formula & symmetry & system & functional & remark & result \\
\hline
gas-phase reaction [CaCl2]2 → 2 CaCl2 & - & - & a collision-limit estimate on PBE0-D3(BJ) & not checked against measurements & maximum possible log10 k∞ at 200 °C, k∞ in s⁻¹ -6.3; maximum possible log10 k∞ at 300 °C, k∞ in s⁻¹ -2.2; maximum possible log10 k∞ at 400 °C, k∞ in s⁻¹ 0.7 \\
4H-silicon carbide & P6₃mc, hexagonal & silicon–carbon divacancy (V_Si–V_C), 4H polytype, charge +1, spin 3/2, on the hexagonal site of C and the hexagonal site of Si, about C3v symmetry, nucleus: Si with 4 C at 1.84 to 1.90 Å, 1.84 Å from the atom with the most spin, mean of 6 alike & HSE06 & a state with opposed spins is lower; not HSE06's ground state & net unpaired spin inside the atomic Voronoi polyhedron 0.012 electrons; atomic s spin population ρ_s (PAW sphere) -0.004 electrons; site-projected net spin of p character (PAW sphere) -0.008 electrons; integrated d spin density inside the atomic PAW sphere 0.012 electrons \\
a-In–Ga–Zn–O with cation ratio In:Ga:Zn = 2:2:1 & - & Zn atom (bonded to 5 O; 3.33 Å from the defect) at interstitial H (charge +1; as a hydroxyl; nearest metals Zn at 2.5 Å, Zn at 2.7 Å, Ga at 2.8 Å, In at 2.8 Å and In at 2.9 Å) & r²SCAN & such values missed their lab check; a learned potential made the glass & zinc-67 quadrupolar coupling C_Q -19.5 MHz; η (EFG) 0.58 \\
zinc-blende boron nitride & - & interstitial hydrogen atom (Hᵢ), charge 0, spin 1/2, about C3v symmetry, nucleus: B with 4 N at 1.52 to 1.57 Å, 3.04 Å from the atom with the most spin, mean of 3 alike & r2SCAN on HSE06 geometries & in a test radical the isotropic part was over 25% off the all-electron value & ¹¹B Fermi contact term A_iso -4.31 MHz; b(¹¹B) (A∥ = a + 2b) 1.03 MHz \\
a-In–Ga–Zn–O with cation ratio In:Ga:Zn = 4:1:1 & - & O atom (bonded to 2 In and 2 Zn; 2.59 Å from the defect) at interstitial H (charge -1; as H on metal; nearest metals In at 1.8 Å, Zn at 2.1 Å, In at 2.6 Å, Zn at 2.8 Å and In at 3.0 Å) & LAK on r2SCAN geometries & such values missed their lab check; a learned potential made the glass; usually not the lowest form at this charge & C_Q(¹⁷O) -1.57 MHz \\
the gas-phase ion-pair formation e⁻ + OsF5 → OsF4⁺ + F⁻ + e⁻ & - & - & B2GP-PLYP-D3(BJ)//ωB97X-D3(BJ) & not checked against measurements; a ground state's spin is unsure & thermodynamic energy threshold E_thr at 0 K 10.92 eV \\
SiH₂OH(a) → SiH₂(a) + OH(a) at the Si-terminated MoSi₂(112) surface, tetragonal polymorph & - & - & harmonic transition-state theory on RPBE//rev-vdW-DF2 & - & log10 of the forward rate coefficient in s⁻¹ at 200 °C 12.2; log10 of the forward rate coefficient in s⁻¹ at 300 °C 12.4; log10 of the forward rate coefficient in s⁻¹ at 400 °C 12.4; log10 of the site-normalized backward rate constant in s⁻¹ at unit coverages, 300 °C 7.2 \\
diamond cubic silicon & - & nitrogen-vacancy complex (V_Si–N_Si), charge 0, spin 1/2, about Cs symmetry, nucleus: Si with 4 Si at 2.36 Å, 3.8 Å from the atom with the most spin & DD-PBE0 on HSE06 geometries & the isotropic part lacks core polarization & Si-29 contact hyperfine constant -24.4 MHz; anisotropic ²⁹Si hyperfine constant b (A∥ = a + 2b) -4.70 MHz \\
appearance of F⁺ from gaseous GaF₂ under electron impact (co-products: GaF + 2 e⁻) & - & - & r2SCAN-D4//ωB97X-D3(BJ) & not checked against measurements & thermodynamic energy threshold E_thr at 0 K 20.62 eV \\
low quartz (silica) & - & copper dopant on a silicon site (Cu_Si), total magnetic moment 4 μB for q = +1 and 3 μB for q = 0 & DD-r2SCAN & the same atoms are lower as another defect & mass-weighted atomic displacement between the relaxed +1 and 0 charge states 4.19 amu^½ Å; largest shift in atomic position between the relaxed +1 and 0 charge states 0.31 Å \\
zinc-blende GeSi & F-43m & Cr on Ge's site, ordered model, neutral, 2 unpaired electrons & PBEsol & from a small supercell, whose images affect the defect strongly & direction-independent on-site spring constant k of chromium 11.2 eV/Å² \\
the reaction CH3N* → CH3* + N* on N-terminated ε-TaN(10-11) & - & - & optB88-vdW//rev-vdW-DF2 & not checked against measurements & ΔE of reaction with adsorbates at infinite separation -0.31 eV \\